{"formula": "HfTa2SiC3", "sg": "R3m, no. 160", "xc": "r2SCAN", "D(E) averaged from about 0.2 eV below to about 0.2 eV above E_F [states/eV per atom]": 0.304}
{"formula": "MgAuP", "sg": "P63/mmc", "case": "at 12 GPa", "xc": "PBEsol", "D(E) averaged from about 0.2 eV below to about 0.2 eV above E_F [states/eV per atom]": 0.141}